Calculated properties

We ran r²SCAN+rVV10 on the reaction Al(CH3)3(g) → Al(CH3)2* + CH3* (dissociative adsorption) at two atoms of one trimer (bare As and bare As) on GaAs (111)B (clean, 2x2 reconstruction) (A = 1.66 nm² per surface cell) and found that its Al-As distance at the transition state (a bond that the reaction forms) is 2.60 Å, its C-As distance at the transition state (a bond that the reaction forms) is 2.22 Å, its Al-C distance at the transition state (a bond that the reaction breaks) is 2.32 Å and its lower bound on the transition state's imaginary frequency is 169 cm-1.